SrAl2O7B2 in R32 by HSE06 => calculated band gap 6.4 eV
In3Zn4AgLa2 in P-4m2 by r²SCAN => calculated band gap 0.0 eV
SmKSeS in R3m by HSE06 (remark: 4f levels left out) => calculated band gap 2.8 eV
C2H6N10 in P-1 by r2SCAN+rVV10 => calculated band gap 4.6 eV